First-principles data

glassy InGaZnO4, O atom (bonded to 3 In; 3.65 Å from the defect) at interstitial H (charge +1; as a hydroxyl; nearest metals Zn at 2.3 Å, Zn at 2.3 Å, Zn at 2.5 Å, In at 2.6 Å and Ga at 2.9 Å) | r2SCAN meta-GGA (remark: not checked against measurements; a learned potential made the glass; without the cell's charged background, about 0.2 eV higher per unit of positive charge; with the core hole its sign may differ) | initial-state O 1s binding-energy shift (relative to its element's mean in the defect-free film) -0.53 eV | initial-state O 1s binding-energy shift (relative to the same atom without the defect) 0.19 eV
a-In–Ga–Zn–O with cation ratio In:Ga:Zn = 2:1:3, O atom (bonded to 2 Ga and 1 Zn; 3.90 Å from the defect) at an O vacancy (charge +2; the missing O was bonded to 1 In, 1 Ga and 2 Zn; nearest metals Zn at 2.1 Å, Zn at 2.2 Å, In at 2.4 Å, Ga at 2.5 Å and In at 3.0 Å) | r2SCAN meta-GGA (remark: not checked against measurements; a learned potential made the glass; without the cell's charged background, about 0.2 eV higher per unit of positive charge; with the core hole its sign may differ) | initial-state O 1s binding-energy shift (relative to its element's mean in the defect-free film) 0.28 eV | initial-state O 1s binding-energy shift (relative to the same atom without the defect) 0.21 eV
glassy Ga2O3, O atom (bonded to 3 Ga; 2.42 Å from the defect) (the lower in shift of 2 such) at an O vacancy holding one H (charge -1; as H on metal; the missing O was bonded to 3 Ga; nearest metals Ga at 1.3 Å, Ga at 1.8 Å, Ga at 2.5 Å, Ga at 3.0 Å and Ga at 3.1 Å) | r2SCAN meta-GGA (remark: not checked against measurements; a learned potential made the glass; metals trap two of the electrons, and in HSE06 such forms are almost never as stable as charge +1; without the cell's charged background, about 0.2 eV higher per unit of positive charge; with the core hole its sign may differ) | initial-state O 1s binding-energy shift (relative to its element's mean in the defect-free film) -0.04 eV | initial-state O 1s binding-energy shift (relative to the same atom without the defect) -0.03 eV
a-In–Ga–Zn–O with cation ratio In:Ga:Zn = 1:3:6, O atom (bonded to 2 Ga; 3.77 Å from the defect) at an O vacancy holding one H (charge +1; as H on metal; the missing O was bonded to 2 Ga and 1 Zn; nearest metals Ga at 1.8 Å, Zn at 2.3 Å, Ga at 2.3 Å, Zn at 3.1 Å and Ga at 3.1 Å) | r2SCAN meta-GGA (remark: not checked against measurements; a learned potential made the glass; without the cell's charged background, about 0.2 eV higher per unit of positive charge; with the core hole its sign may differ) | initial-state O 1s binding-energy shift (relative to its element's mean in the defect-free film) -0.36 eV | initial-state O 1s binding-energy shift (relative to the same atom without the defect) 0.33 eV